formula & system & method & remark & result \\
\hline
4H-SiC & (P$_{\mathrm{C}}$ + Be$_{\mathrm{Si}}$) complex, 4H, -1 charge state, an Si site coordinated by 4 C (1.89–1.90 Å) and an C site coordinated by 4 Si (1.89 Å) & DFT-r2SCAN & such values missed their lab check; the frozen core may make Si's shifts 10 to 20% too large & initial-state Si 2p core-level binding-energy shift relative to the perfect crystal, averaged over 3 atoms 2.7 Å from the defect center -0.42 eV; initial-state Si 2p core-level binding-energy shift relative to the perfect crystal, averaged over 4 atoms 3.1 Å from the defect center -0.55 eV; initial-state Si 2p core-level binding-energy shift relative to the perfect crystal, averaged over 2 atoms 3.5 Å from the defect center -0.64 eV; initial-state Si 2p core-level binding-energy shift relative to the perfect crystal, averaged over 2 atoms 3.7 Å from the defect center -0.66 eV \\
sinoite (Si$_{2}$N$_{2}$O) & (Vac$_{\mathrm{N}}$ + C$_{\mathrm{N}}$) complex, in the q = +2 charge state & DFT-r2SCAN & such values missed their lab check; the frozen core may make Si's shifts 10 to 20% too large & Si 2p XPS binding energy shift from the pristine host (initial-state approximation, one atom 1.4 Å away from the defect center) 0.98 eV; initial-state Si 2p core-level binding-energy shift relative to the perfect crystal (single atom 2.4 Å from the defect center, lower value of the 2 inequivalent sites at that distance) 0.64 eV; initial-state ΔE$_{B}$(Si 2p) w.r.t. perfect crystal (one atom at r = 2.4 Å from defect center, higher-valued of 2 site types at this r) 2.38 eV; Si 2p XPS binding energy shift from the pristine host (initial-state approximation, one atom 2.8 Å away from the defect center) 0.51 eV; Si 2p XPS binding energy shift from the pristine host (initial-state approximation, one atom 3.9 Å away from the defect center) 2.19 eV \\